According to HSE06, a carbon–hydrogen defect pair (C_O–H_i) in HfO2 (Pca2_1) (charge 0, spin 1/2, on the O site with 3 Hf at a mean 2.10 Å, about C1 symmetry, nucleus: O with 3 Hf at 2.03 to 2.18 Å, 2.78 Å from the atom with the most spin) (remark: this charge is never the stable one; the electron may be partly the host's own) has a ¹⁷O hyperfine coupling (Axx + Ayy + Azz)/3 of -11.3 MHz, an electron–nuclear dipolar coupling constant T for ¹⁷O (A∥ = A_iso + 2T) of -6.10 MHz, a quadrupolar coupling constant χ of oxygen-17 of 1.57 MHz, an EFG asymmetry parameter η of 0.78, a N↑ − N↓ in the atom's Voronoi cell of 0.039 electrons and a Ns↑ − Ns↓ in the atom's PAW sphere of 0.002 electrons.